Simulation summary

amorphous indium gallium zinc oxide with an atomic ratio of In:Ga:Zn = 2:1:1, O atom (of those within 4 Å) whose 1s level changes most at an O vacancy (charge 0) by r²SCAN with a full core hole (remark: such values missed their lab check; a learned potential made the glass; some sites may ionize in a larger cell; some sites include a lasting rearrangement of the glass) => site-to-site variation in the centroid shift of the oxygen K-edge absorption spectrum (1σ, 33 sites) 0.20 eV, average shift in the center of gravity of the O K-edge absorption relative to the same atom without the defect (4 sites with 2 In and 1 Ga nearest neighbors) 0.11 eV, O K-edge NEXAFS centroid shift from the defect-free reference at the same atom, averaged over 6 sites with 2 In, 1 Ga and 1 Zn nearest neighbors -0.10 eV, O K-edge NEXAFS centroid shift from the defect-free reference at the same atom, averaged over 3 sites with 3 In nearest neighbors 0.01 eV, average shift in the center of gravity of the O K-edge absorption relative to the same atom without the defect (3 sites with 3 In and 1 Zn nearest neighbors) -0.22 eV